Simulation summary

At the r2SCAN+U level, the platinum gold chromium oxide PtAu₂CrO₆ (space group #65) shows a crystallographic density Dx of 8.71 g/cm^3, an energy above the convex hull of competing phases of 186 meV/atom and a total DOS at the Fermi energy of 0.44 per eV per atom.

According to r²SCAN, the gallium germanide Ga₅Ge₃ (space group #12) has a crystallographic density Dx of 5.48 g/cm^3, an energy above the convex hull of competing phases of 41 meV/atom, an atomization energy per atom of 3.19 eV per atom and a total DOS at the Fermi energy of 0.19 per eV per atom.

According to r2SCAN+rVV10, Ni5S8 (space group R-3m) has a crystallographic density Dx of 4.62 g/cm^3, an atomization energy per atom of 4.10 eV per atom and a total DOS at the Fermi energy of 0.588 per eV per atom.

At the r2SCAN+U level, the calcium silver vanadium oxide CaAg₂VO₄ (space group #2) shows a crystallographic density Dx of 4.66 g/cm^3 and an energy above the convex hull of competing phases of 145 meV/atom.

According to r²SCAN, BaV3NS4 (space group P21/m) (no spin) has a crystallographic density Dx of 4.03 g/cm^3, an atomization energy per atom of 4.96 eV per atom and a total DOS at the Fermi energy of 0.632 per eV per atom.

According to r²SCAN, the calcium magnesium manganese phosphide CaMgMnP₂ (space group #156) has a crystallographic density Dx of 2.91 g/cm^3, an energy above the convex hull of competing phases of 29 meV/atom and an atomization energy per atom of 3.80 eV per atom.

According to r²SCAN, the barium manganese nickel arsenide BaMn₃NiAs₃ (space group #129) has a crystallographic density Dx of 6.01 g/cm^3, an energy above the convex hull of competing phases of 71 meV/atom, an atomization energy per atom of 3.83 eV per atom and a total DOS at the Fermi energy of 0.31 per eV per atom.

According to r2SCAN+rVV10, the molybdenum nickel phosphide Mo₅NiP₂ (space group #81) has a crystallographic density Dx of 9.01 g/cm^3, an energy above the convex hull of competing phases of 26 meV/atom, an atomization energy per atom of 5.64 eV per atom and a total DOS at the Fermi energy of 0.53 per eV per atom.

At the r²SCAN level, the niobium silicide Nb₈Si (space group #123) shows a crystallographic density Dx of 8.10 g/cm^3, an energy above the convex hull of competing phases of 10 meV/atom, an atomization energy per atom of 6.44 eV per atom and a total DOS at the Fermi energy of 0.92 per eV per atom.

At the r²SCAN level, Li₆Mn₂ON₂S (space group #99) shows a crystallographic density Dx of 2.93 g/cm^3, an energy above the convex hull of competing phases of 98 meV/atom and an atomization energy per atom of 3.68 eV per atom.

At the r2SCAN+rVV10 level, the lanthanum niobium fluoride LaNbF₇ (space group #2) shows a crystallographic density Dx of 5.33 g/cm^3, an energy above the convex hull of competing phases of 19 meV/atom and an atomization energy per atom of 5.74 eV per atom.

According to r2SCAN+U+rVV10, Cu₂CoSbO₅ (space group #14) has a crystallographic density Dx of 5.98 g/cm^3 and an energy above the convex hull of competing phases of 72 meV/atom.